Crystal	Space group	System	Method	Remark	Result
ScNbS4	C2/m	-	LC-ωPBE	-	cell volume per atom 24.3 Å³ per atom
In4NP3	R3m	+1% biaxial strain in the (0001) plane	PBEsol	without LO-TO splitting	highest-frequency Γ mode without LO–TO splitting 490 cm-1